According to LAK ΔSCF on r2SCAN geometries, an In atom (neighbours O at 2.09, 2.14, 2.19, 2.19, 2.29 and 2.32 Å; nearest metal Zn at 2.93 Å) in amorphous InGaZnO₄ generated with a cooling rate of 3 K/ps (defect-free, quenched sample 5) (remark: not checked against measurements; a learned potential made the glass) has a ΔE_B(In 3d) with respect to the pristine-film In average of -0.06 eV.